Relaxed structures from a DFT study of interstitial Ni at the Ga core of the 30° Shockley partial in GaP (F-43m)

They can include metastable forms and reference structures, such as a clean host or a free molecule. Learned potentials proposed many of the starting structures, and made any amorphous part.

The defect in the dipole's cell (Ga288NiP288, charge +1, net moment 1 μB), relaxed in r2SCAN:
577
Lattice="20.6184 -18.908 0.9328 19.5518 18.908 -0.8187 0 0 15.4207" pbc="T T T"
P 12.016 9.046 -0.342
Ga 27.62 9.832 -0.275
P 16.534 5.895 -0.175
Ga 25.438 6.673 -0.197
P 18.74 9.032 -0.156
P 25.411 9.03 -0.2
Ga 14.263 9.817 -0.223
Ga 20.968 9.814 -0.151
P 14.291 12.185 -0.198
P 21.069 2.742 -0.068
Ga 16.598 3.539 -0.112
Ga 23.284 3.532 -0.095
P 23.222 5.889 -0.146
Ga 18.765 6.673 -0.144
P 20.97 12.174 -0.117
Ga 16.535 12.967 -0.125
Ga 23.191 12.959 -0.144
P 23.213 15.318 -0.072
Ga 21.178 0.385 0.042
P 16.599 15.33 -0.042
Ga 18.842 16.133 -0.018
P 12.471 -0.442 0.14
Ga 14.626 0.397 0.052
Ga 25.821 -2.742 0.215
P 30.411 -3.408 0.338
Ga 12.493 -2.808 0.278
P 28.165 -6.668 0.389
Ga 10.316 -6.058 0.451
Ga 30.405 -5.852 0.507
P 10.346 -3.744 0.457
P 8.07 -6.736 0.572
Ga 5.865 -2.789 0.688
Ga 32.815 -2.802 0.811
P 5.907 -0.412 0.823
Ga 3.759 0.424 0.929
Ni 30.914 -1.3 1.145
P 39.638 -0.406 1.062
Ga 37.436 0.402 1.121
P 32.895 -0.365 1.208
P 4.059 2.773 1.156
Ga 6.329 3.541 1.22
P 6.385 5.904 1.32
Ga 33.18 3.614 1.439
P 33.204 5.959 1.476
Ga 8.639 6.658 1.501
P 9.214 -0.602 1.616
P 10.985 2.697 1.625
P 30.959 2.916 1.61
Ga 28.757 6.734 1.61
P 28.743 9.078 1.632
Ga 10.894 9.85 1.561
Ga 13.213 3.529 1.732
P 13.161 5.892 1.659
P 26.561 5.902 1.723
Ga 15.401 6.674 1.738
P 15.387 9.037 1.718
Ga 24.3 9.812 1.736
P 28.874 -0.422 1.828
P 17.723 2.747 1.839
P 24.406 2.748 1.837
Ga 19.946 3.531 1.848
Ga 26.612 3.541 1.774
P 19.884 5.888 1.791
Ga 22.107 6.671 1.782
P 22.08 9.029 1.773
Ga 17.624 9.818 1.769
P 17.64 12.18 1.804
P 24.295 12.169 1.765
Ga 19.871 12.968 1.821
Ga 24.533 0.392 1.93
P 19.922 15.33 1.902
Ga 22.149 16.13 1.884
P 15.649 -0.399 2.032
P 22.325 -0.404 1.971
Ga 11.305 0.373 1.994
Ga 17.86 0.392 1.99
P 18.011 -16.14 2.122
Ga 20.236 -15.343 2.09
P 20.234 -3.544 2.106
Ga 15.777 -2.758 2.132
Ga 22.456 -2.76 2.107
P 20.296 -12.983 2.165
Ga 15.869 -12.176 2.221
Ga 22.528 -12.199 2.175
P 15.869 -9.822 2.245
P 22.548 -9.837 2.203
Ga 24.783 -9.059 2.247
Ga 18.09 -9.042 2.203
P 18.067 -6.684 2.187
P 24.773 -6.696 2.22
Ga 20.29 -5.902 2.172
P 13.572 -3.561 2.222
P 26.964 -3.554 2.189
Ga 13.613 -5.92 2.263
Ga 27.008 -5.918 2.295
Ga 9.191 -2.89 2.308
Ga 29.186 -2.775 2.323
P 29.279 -9.866 2.393
Ga 11.419 -9.072 2.372
P 11.405 -6.724 2.399
Ga 30.867 0.741 2.416
P 31.539 -6.667 2.459
Ga 6.957 -5.959 2.512
P 6.975 -3.608 2.562
Ga 7.214 0.39 2.63
Ga 33.8 -5.933 2.661
P 33.871 -3.568 2.762
Ga 36.127 -2.775 2.832
P 2.732 -0.408 2.861
Ga 0.535 0.404 2.917
P 36.303 -0.409 3.02
P 7.499 2.709 3.135
Ga 34.112 0.403 3.156
P 34.247 2.778 3.337
Ga 32.101 6.728 3.426
Ga 9.779 3.443 3.478
P 9.774 5.833 3.46
P 29.859 6.036 3.543
P 12.016 9.041 3.516
Ga 29.888 3.721 3.562
Ga 12.012 6.659 3.562
Ga 14.261 9.817 3.636
Ga 27.632 9.837 3.577
P 14.349 2.742 3.702
P 27.739 2.755 3.691
Ga 16.587 3.528 3.747
P 16.528 5.888 3.681
P 23.229 5.891 3.707
Ga 18.761 6.671 3.712
Ga 25.445 6.683 3.655
P 18.741 9.032 3.698
P 25.417 9.04 3.653
Ga 20.97 9.817 3.704
P 14.285 12.186 3.668
P 20.981 12.18 3.737
Ga 16.527 12.968 3.734
Ga 23.206 12.969 3.71
P 21.075 2.744 3.783
Ga 23.287 3.533 3.758
P 16.586 15.331 3.827
P 23.259 15.334 3.78
Ga 18.823 16.131 3.843
P 19.003 -0.402 3.908
P 25.629 -0.407 3.886
Ga 14.473 0.392 3.93
Ga 21.208 0.388 3.887
Ga 27.832 0.376 3.853
P 21.333 -16.138 4.011
Ga 23.572 -15.341 4.023
Ga 19.114 -2.758 4.024
P 12.23 -0.418 4.039
Ga 16.913 -15.339 4.069
P 16.963 -12.977 4.134
P 23.64 -12.981 4.106
Ga 19.187 -12.192 4.101
P 19.2 -9.83 4.128
Ga 21.428 -9.049 4.127
P 21.411 -6.688 4.108
Ga 16.954 -5.904 4.116
Ga 23.641 -5.911 4.134
P 23.59 -3.55 4.056
P 16.901 -3.547 4.056
Ga 12.44 -2.771 4.137
Ga 25.818 -2.758 4.094
Ga 25.883 -12.204 4.171
P 25.913 -9.837 4.189
Ga 14.761 -9.047 4.185
P 14.739 -6.694 4.175
P 28.167 -6.678 4.248
P 12.548 -9.839 4.268
Ga 28.157 -9.058 4.297
Ga 10.261 -5.9 4.315
P 10.222 -3.51 4.327
P 30.443 -3.479 4.274
P 8.062 -6.718 4.426
Ga 30.409 -5.867 4.358
Ga 5.937 -2.79 4.537
P 6.186 -0.422 4.633
Ga 32.729 -2.735 4.672
Ga 3.94 0.396 4.75
P 39.571 -0.407 4.926
Ga 30.994 0.649 4.858
Ga 37.371 0.403 4.994
P 4.09 2.759 5.001
P 33.042 -0.41 5.088
Ga 6.347 3.529 5.06
P 6.394 5.896 5.164
Ga 33.191 3.628 5.294
P 33.21 5.97 5.339
Ga 8.643 6.656 5.35
Ga 10.895 9.848 5.42
P 10.942 2.672 5.505
P 30.987 2.907 5.452
P 13.15 5.874 5.519
Ga 28.751 6.746 5.496
P 28.741 9.087 5.496
Ga 13.193 3.505 5.598
Ga 26.606 3.543 5.611
P 19.886 5.888 5.644
P 26.557 5.904 5.575
Ga 15.393 6.664 5.594
Ga 22.109 6.67 5.634
P 15.384 9.029 5.572
P 22.079 9.027 5.627
Ga 17.622 9.813 5.623
Ga 24.299 9.807 5.591
P 24.29 12.163 5.626
P 17.728 2.747 5.69
P 24.401 2.745 5.689
Ga 19.95 3.53 5.7
P 17.642 12.176 5.655
Ga 19.873 12.967 5.672
P 19.929 15.33 5.747
Ga 22.155 16.136 5.724
P 15.671 -0.404 5.829
P 22.308 -0.406 5.835
P 29.055 -0.36 5.757
Ga 17.875 0.392 5.809
Ga 24.51 0.388 5.805
Ga 20.227 -15.34 5.948
P 17.998 -16.139 5.982
P 20.292 -12.98 6.021
Ga 22.523 -12.191 6.032
P 18.066 -6.683 6.048
Ga 20.288 -5.903 6.03
P 13.575 -3.565 6.043
P 20.231 -3.545 5.966
Ga 15.779 -2.762 5.971
Ga 22.452 -2.762 5.966
Ga 11.175 0.364 6.044
Ga 15.873 -12.172 6.079
P 15.871 -9.818 6.106
P 22.549 -9.83 6.058
Ga 24.786 -9.05 6.105
Ga 18.091 -9.04 6.062
P 24.782 -6.685 6.076
Ga 13.617 -5.923 6.103
Ga 27.019 -5.894 6.148
P 26.992 -3.525 6.052
Ga 29.229 -2.702 6.116
P 29.281 -9.871 6.248
Ga 11.419 -9.075 6.195
P 11.408 -6.728 6.191
P 31.535 -6.679 6.315
Ga 6.951 -5.971 6.379
Ga 9.159 -2.888 6.376
Ga 33.784 -5.914 6.52
P 6.951 -3.624 6.456
P 33.828 -3.548 6.611
P 2.761 -0.401 6.649
Ga 36.093 -2.766 6.693
Ga 0.557 0.405 6.721
Ga 7.083 0.408 6.684
P 36.269 -0.402 6.922
P 7.462 2.737 7.012
P 9.156 -0.596 7.062
Ga 34.067 0.426 7.058
P 34.24 2.789 7.2
Ga 9.756 3.462 7.348
P 9.766 5.845 7.319
Ga 32.089 6.737 7.285
Ga 29.883 3.616 7.406
P 29.87 5.967 7.393
Ga 12.01 6.662 7.419
P 12.016 9.04 7.372
Ga 27.619 9.833 7.437
P 27.706 2.777 7.543
P 16.534 5.894 7.535
Ga 25.439 6.673 7.512
P 25.411 9.029 7.508
Ga 14.261 9.819 7.488
P 14.288 12.187 7.513
Ga 27.858 0.426 7.636
P 14.372 2.743 7.556
P 21.07 2.742 7.639
Ga 16.598 3.538 7.598
Ga 23.285 3.53 7.614
P 23.223 5.887 7.563
Ga 18.765 6.673 7.566
P 18.741 9.032 7.553
Ga 20.968 9.814 7.559
P 20.971 12.174 7.593
Ga 16.531 12.968 7.584
Ga 23.191 12.959 7.566
P 23.215 15.318 7.638
P 25.655 -0.396 7.726
Ga 21.18 0.385 7.748
P 16.594 15.33 7.666
Ga 18.837 16.133 7.691
P 18.966 -0.4 7.769
Ga 14.626 0.397 7.762
P 21.341 -16.139 7.857
Ga 16.908 -15.339 7.93
Ga 23.581 -15.344 7.866
P 16.883 -3.542 7.913
P 23.592 -3.545 7.91
Ga 19.099 -2.756 7.879
Ga 25.819 -2.749 7.939
P 12.471 -0.442 7.851
P 16.963 -12.978 7.993
P 23.644 -12.983 7.953
Ga 19.186 -12.192 7.959
Ga 25.888 -12.212 8.019
P 19.202 -9.831 7.984
P 25.915 -9.842 8.041
Ga 14.749 -9.044 8.042
Ga 21.429 -9.048 7.984
P 14.723 -6.687 8.034
P 21.414 -6.687 7.963
Ga 16.942 -5.901 7.973
Ga 23.644 -5.906 7.987
Ga 12.494 -2.808 7.988
P 12.527 -9.818 8.125
Ga 28.157 -9.056 8.149
P 28.167 -6.676 8.101
P 30.43 -3.458 8.108
Ga 10.316 -6.058 8.162
Ga 30.405 -5.847 8.2
P 10.347 -3.744 8.167
P 8.069 -6.735 8.282
Ga 5.866 -2.79 8.398
Ga 32.698 -2.703 8.535
P 5.906 -0.412 8.533
Ga 3.758 0.424 8.637
P 39.643 -0.407 8.768
Ga 37.442 0.398 8.826
P 32.866 -0.356 8.937
P 4.059 2.772 8.866
Ga 6.329 3.541 8.93
P 6.384 5.903 9.03
Ga 33.165 3.609 9.157
P 33.201 5.956 9.19
Ga 8.638 6.658 9.211
P 9.214 -0.602 9.326
P 10.985 2.697 9.336
P 30.954 2.891 9.326
Ga 28.754 6.739 9.328
P 28.742 9.082 9.345
Ga 10.893 9.854 9.273
Ga 13.213 3.53 9.444
P 13.161 5.893 9.372
P 26.557 5.906 9.433
Ga 15.402 6.674 9.448
P 15.388 9.036 9.426
Ga 24.3 9.812 9.445
P 17.724 2.746 9.549
P 24.402 2.748 9.546
Ga 26.607 3.546 9.485
P 19.884 5.888 9.501
Ga 22.108 6.671 9.491
P 22.08 9.029 9.482
Ga 17.624 9.817 9.479
P 17.64 12.18 9.512
P 24.295 12.169 9.475
Ga 19.871 12.968 9.531
P 28.886 -0.389 9.59
Ga 24.522 0.391 9.641
Ga 19.947 3.53 9.557
P 19.923 15.329 9.609
Ga 22.149 16.13 9.593
P 15.65 -0.399 9.742
P 22.316 -0.405 9.679
Ga 11.305 0.373 9.705
Ga 17.861 0.392 9.698
P 18.013 -16.142 9.832
Ga 20.236 -15.343 9.8
P 20.228 -3.545 9.815
Ga 15.777 -2.757 9.843
Ga 22.448 -2.761 9.815
P 20.297 -12.983 9.875
Ga 15.865 -12.178 9.933
Ga 22.528 -12.198 9.886
P 22.549 -9.836 9.913
Ga 18.088 -9.043 9.914
P 18.066 -6.685 9.898
P 24.775 -6.692 9.93
Ga 20.288 -5.903 9.882
P 13.573 -3.56 9.932
P 26.967 -3.538 9.904
Ga 29.195 -2.709 9.943
Ga 30.938 0.632 9.944
P 15.868 -9.824 9.956
Ga 24.784 -9.056 9.957
Ga 13.612 -5.919 9.974
Ga 27.009 -5.901 9.999
Ga 9.191 -2.89 10.019
P 29.279 -9.867 10.104
Ga 11.418 -9.071 10.085
P 11.405 -6.722 10.111
P 31.534 -6.672 10.16
Ga 6.957 -5.959 10.223
P 6.975 -3.608 10.273
Ga 7.213 0.391 10.34
Ga 33.787 -5.917 10.361
P 33.842 -3.553 10.441
Ga 36.109 -2.777 10.534
P 2.734 -0.409 10.57
Ga 0.539 0.404 10.625
P 36.338 -0.418 10.734
Ga 34.148 0.365 10.829
P 7.499 2.71 10.845
P 34.25 2.754 11.038
Ga 32.097 6.724 11.138
Ga 9.779 3.443 11.189
P 9.774 5.835 11.171
P 12.013 9.047 11.229
Ga 29.883 3.701 11.261
P 29.858 6.023 11.252
Ga 12.011 6.664 11.275
Ga 14.261 9.819 11.342
Ga 27.631 9.838 11.29
P 14.35 2.742 11.413
P 27.724 2.763 11.402
P 16.529 5.888 11.391
P 23.228 5.892 11.417
Ga 18.762 6.67 11.422
Ga 25.443 6.686 11.365
P 18.742 9.031 11.408
P 25.416 9.042 11.363
Ga 20.971 9.817 11.414
P 14.284 12.186 11.364
P 20.981 12.18 11.447
Ga 16.527 12.966 11.442
Ga 23.206 12.969 11.42
Ga 27.788 0.384 11.522
P 21.072 2.744 11.494
Ga 16.588 3.528 11.458
Ga 23.284 3.534 11.468
P 16.587 15.328 11.524
P 23.258 15.334 11.49
Ga 18.825 16.13 11.549
P 19 -0.402 11.618
P 25.597 -0.403 11.604
Ga 14.475 0.391 11.641
Ga 21.203 0.388 11.597
P 21.334 -16.138 11.721
Ga 23.573 -15.341 11.733
Ga 19.112 -2.759 11.735
P 12.231 -0.417 11.749
Ga 16.906 -15.346 11.775
P 16.962 -12.982 11.844
P 23.641 -12.98 11.817
Ga 19.185 -12.194 11.811
P 19.198 -9.833 11.838
Ga 21.426 -9.05 11.837
P 21.408 -6.69 11.818
Ga 16.953 -5.906 11.827
Ga 23.638 -5.911 11.841
P 23.576 -3.552 11.764
P 16.9 -3.548 11.767
Ga 12.44 -2.771 11.848
Ga 25.798 -2.754 11.787
Ga 25.884 -12.202 11.88
P 25.915 -9.834 11.898
Ga 14.759 -9.049 11.895
P 14.738 -6.695 11.886
P 30.435 -3.446 11.936
P 12.547 -9.843 11.98
Ga 28.158 -9.05 12.003
P 28.169 -6.67 11.952
Ga 10.261 -5.899 12.026
Ga 30.406 -5.835 12.042
P 10.222 -3.509 12.038
P 8.061 -6.717 12.138
Ga 5.937 -2.789 12.248
P 6.186 -0.422 12.343
Ga 32.722 -2.732 12.362
Ga 31.003 0.628 12.425
Ga 3.94 0.397 12.461
P 39.584 -0.409 12.64
Ga 37.389 0.402 12.701
P 4.09 2.76 12.712
P 33.051 -0.417 12.771
Ga 6.348 3.531 12.771
P 6.395 5.898 12.874
Ga 33.187 3.609 12.987
P 33.21 5.956 13.045
P 30.989 2.869 13.136
Ga 8.644 6.66 13.059
Ga 10.89 9.865 13.131
P 10.943 2.673 13.215
P 13.15 5.876 13.229
Ga 28.753 6.74 13.202
P 28.742 9.083 13.207
Ga 13.193 3.506 13.308
Ga 26.598 3.553 13.313
P 26.553 5.911 13.287
Ga 15.394 6.665 13.304
Ga 22.108 6.67 13.345
P 15.384 9.03 13.28
P 22.078 9.027 13.338
Ga 17.623 9.813 13.333
Ga 24.299 9.808 13.303
P 24.29 12.163 13.337
P 29.053 -0.336 13.418
P 17.729 2.746 13.401
P 24.395 2.749 13.401
Ga 19.95 3.53 13.411
P 19.886 5.888 13.355
P 17.642 12.176 13.365
Ga 19.874 12.967 13.382
Ga 22.155 16.135 13.434
P 15.671 -0.405 13.54
P 22.295 -0.407 13.549
Ga 17.875 0.391 13.521
Ga 24.492 0.391 13.514
P 19.928 15.33 13.456
P 18 -16.14 13.689
Ga 20.227 -15.341 13.657
P 20.292 -12.98 13.731
Ga 22.523 -12.191 13.742
Ga 20.287 -5.904 13.74
P 20.228 -3.546 13.678
P 26.971 -3.524 13.743
Ga 15.779 -2.762 13.682
Ga 22.448 -2.762 13.676
Ga 29.19 -2.673 13.749
Ga 15.871 -12.177 13.786
P 15.869 -9.823 13.816
P 22.549 -9.83 13.768
Ga 18.089 -9.043 13.772
Ga 24.786 -9.05 13.813
P 18.065 -6.685 13.758
P 24.782 -6.685 13.785
Ga 13.617 -5.924 13.814
Ga 27.017 -5.89 13.848
P 13.576 -3.566 13.754
Ga 11.175 0.364 13.754
Ga 11.419 -9.076 13.905
P 11.407 -6.728 13.901
P 29.281 -9.864 13.955
P 31.528 -6.648 14.018
Ga 6.951 -5.97 14.09
Ga 9.158 -2.887 14.087
Ga 33.792 -5.931 14.221
P 6.95 -3.623 14.167
P 33.857 -3.566 14.281
Ga 36.117 -2.768 14.395
P 2.763 -0.401 14.362
Ga 0.559 0.405 14.436
Ga 7.083 0.409 14.395
P 36.285 -0.406 14.628
Ga 34.079 0.409 14.719
P 7.462 2.738 14.722
P 9.156 -0.595 14.773
P 34.239 2.777 14.903
P 9.766 5.847 15.028
Ga 32.09 6.731 14.987
Ga 9.756 3.463 15.058
Ga 29.887 3.595 15.082
P 29.875 5.952 15.098
Ga 12.009 6.664 15.128
P 27.704 2.785 15.245
Ga 27.852 0.439 15.287
P 14.373 2.742 15.265
P 25.654 -0.391 15.429
P 18.965 -0.4 15.483
P 21.341 -16.138 15.567
Ga 16.907 -15.343 15.636
Ga 23.581 -15.343 15.577
P 16.884 -3.543 15.624
P 23.595 -3.544 15.621
Ga 19.1 -2.757 15.592
P 16.962 -12.981 15.701
P 23.645 -12.982 15.663
Ga 19.186 -12.194 15.668
Ga 25.89 -12.211 15.729
P 19.202 -9.832 15.694
Ga 21.429 -9.048 15.693
P 14.723 -6.689 15.744
P 21.415 -6.687 15.673
Ga 16.942 -5.902 15.684
Ga 23.645 -5.906 15.696
P 12.527 -9.822 15.834
P 25.917 -9.839 15.751
Ga 14.749 -9.046 15.751
Ga 28.16 -9.055 15.858
